{"compound": "rock-salt yttrium nitride", "space_group": "Fm-3m", "method": "rSCAN", "calculated Eg [eV]": 0.6, "experimental value": "band gap = 1.5 eV"}